Calculated properties

Formula  Symmetry  System  Method  E_vac − E_VBM [eV]  lab value
(101̄0) 6H-ZnS surface  -  slab thickness = 7.5 Å  PBEsol  5.06  ZnS (phase not stated): ionisation energy = 7.5 eV (photothreshold)
(112̄0) CdHg₂SeTe₂ surface  P3m1, no. 156  slab thickness = 6.9 Å  r²SCAN  5.31  -